DFT results

## monoclinic-phase WO₃(001) with no adsorbates, reaction AlMe3 → AlMe2* + Me* (dissociative adsorption), 1.08 nm² surface cell
HSE06-D3(BJ)//r2SCAN+rVV10 results
remark: not checked against measurements; charge probably enters the slab's conduction band, so it's sensitive to the k-mesh and method; its electronic state is in doubt
E(product, best site found) − E(separated reactants): -1.90 eV

## monoclinic Ga₂O₃, nitrogen-for-oxygen substitution complexed with a zirconium-for-gallium substitution, most stable geometry for each charge state
HSE06 results
remark: the pair may not be bound; not checked against measurements
lowest eigenvalue of the elastic dipole tensor in charge state +2, with the Fermi level at the VBM (positive for lattice expansion): -0.5 eV
median eigenvalue of P_ij for q = +2 and E_F = E_v (positive = lattice expansion): 16.5 eV
highest elastic dipole principal value for the defect with charge +2, Fermi level at the top of the valence band (expansion positive): 17.8 eV

## O₂ on hydroxylated m-ZrO₂(-111) (2.3 terminal OH, 2.3 bridging OH, 2.3 H₂O per nm²), molecular adsorption, coverage 0.75 nm⁻²
HSE06-D3//r2SCAN+rVV10 results
remark: not checked against measurements
adsorption energy, negative when adsorption is favourable: -0.17 eV

## bare β-Si₃N₄ (0001) surface, C atom (bonded to 2 H, N and C; C-N 1.50 Å, C-C 1.52 Å) of intact adsorbed Zr(NEtMe)4, coverage 0.67 × 10¹⁴ cm⁻²
r2SCAN ΔSCF on r2SCAN+rVV10 geometries results
remark: not checked against measurements; the surface is metastable, as it has a lower form; partly dissociated, with a bond stretched by over 18%
shift in C 1s binding energy relative to C bonded to 2 H, N and C in gas-phase Zr(NEtMe)4 (TEMAZ): -0.15 eV
initial-state part of the C 1s shift (relative to C bonded to 2 H, N and C in gaseous Zr(NEtMe)4): 0.98 eV
final-state (screening) part of the C 1s shift (relative to C bonded to 2 H, N and C in gaseous Zr(NEtMe)4): -1.13 eV